Compound & Symmetry & System & Method & Surface energy of the most stable (100) termination in the In-rich limit [J/m²] & WF of the (100) termination with the lowest surface energy at the In-rich chemical potential limit [eV] \\
\hline
hexagonal B1 In1 Nb2 & No. 194 & face: (1 0 0), rich: In & r2SCAN meta-GGA & 1.87 & 4.20 \\